- LaSbO3 (space group P21/m): r²SCAN+rVV10 (remark: doubtful: it includes the strain energy of another functional's geometry) formation energy from the elements -2.69 eV atom⁻¹
- LiGeSi (space group R3m): GGA-PBEsol formation energy from the elements -0.07 eV atom⁻¹
- β-PtZr: GGA-PBEsol formation energy from the elements -0.91 eV atom⁻¹; vs observed: PtZr (Cmcm): formation enthalpy -190 kJ/mol
- PbSi5 (space group P-1): GGA-PBE (remark: doubtful: it includes the strain energy of another functional's geometry) formation energy from the elements 0.23 eV atom⁻¹